DFT results

Within DFT (PBEsol), Nb2MoGe6 in C222 (remark: without LO-TO splitting) is found to have a highest zone-center phonon of 268 cm-1.
Within DFT (PBEsol), hexagonal In3AlO6 in P-6m2 (remark: without LO-TO splitting) is found to have a highest zone-center phonon of 733 cm-1.